DFT results

Compound	Symmetry	Method	Remark	Energy of mixing from MnAlGe and MnAlSi in the P4/nmm structure [meV/atom]
Mn2Al2SiGe	Imma	optPBE-vdW	doubtful: it includes the strain energy of another functional's geometry	3.037